First-principles data

Formula  Space group  Case  Functional  Remark  Result
BaSrCu₂S₂F₂  #99  -  SevenNet-0 (machine-learned potential)  -  elastic stiffness constant C44 28.04 GPa; Poisson's ratio from the Hill-averaged bulk and shear moduli 0.328; longitudinal wave velocity of the polycrystalline aggregate 4.206 km s⁻¹; polycrystalline shear wave velocity 2.130 km s⁻¹; Debye temperature ΘD from the average sound velocity 269.8 K
Cd₂Mn₂SSe₃  #1  uniaxially strained by +1.2% along [001]  AK13  -  harmonic mean of the directional hole effective masses 1.101 mₑ; largest atomic spin magnetic moment 4.499 μB
ScNi₂  #227  uniaxially strained by -1% along [001]  DFT-r2SCAN  -  density ρ 6.734 g/cm³; average nearest-neighbor distance 2.548 Å; d_min(Sc–first shell) 2.818 Å; maximum first-shell Sc–neighbour separation r_max 2.963 Å; mean lateral strain ε_lat 0.365 %
COTe  #160  -  PBEsol+D3  -  harmonic mean of the directional hole effective masses 1.335 mₑ
Al4N3As  Cm  -  SCAN  doubtful: it includes the strain energy of another functional's geometry  E_f -1.03 eV per atom
Mn₂Fe₉Co  #187  -  MEAM (force field)  -  elastic stiffness constant C44 39.38 GPa; Poisson's ratio from the Hill-averaged bulk and shear moduli 0.375; longitudinal wave velocity of the polycrystalline aggregate 5.449 km s⁻¹; polycrystalline shear wave velocity 2.435 km s⁻¹; Debye temperature ΘD from the average sound velocity 359.3 K
RbLi₃S₂  #12  (100) in-plane biaxial strain of +1.5%  DFT-r2SCAN  -  mean atomic volume 21.0 Å^3/atom
FeCo5Al4  P4/mmm  -  DFT-PBEsol  without LO-TO splitting  highest phonon wavenumber at q = 0 (without LO–TO splitting) 411 cm^-1
Zr₃AlN  #63  uniaxially strained by +1% along [010]  DFT-HSE06  -  calculated band gap Eg 0.00 eV
Al₆PAs₅  #146  -  DFT-PBEsol  -  electron band mass 0.30 mₑ
SnGe₂SeTe₂  #164  -  PET-MAD-S 1.6 (machine-learned potential)  -  mean atomic volume 27.0 Å^3/atom
In2Al4AsPSb4  Cm  -  DFT-r2SCAN  -  calculated band gap Eg 0.15 eV